Calculated properties

Formula & Theory & Remark & Rate per path of exchange with a surface atom (25 °C) [s⁻¹] & Rate per path of exchange with a surface atom (100 °C) [s⁻¹] \\
\hline
single Zn adatom on a pseudomorphic Zn monolayer on Cu(100) & transition-state theory on r²SCAN+rVV10 & not checked against measurements; the added element's arrangement is assumed; the prefactor is assumed, and may be tenfold off & 6e+10 & 1.4e+11 \\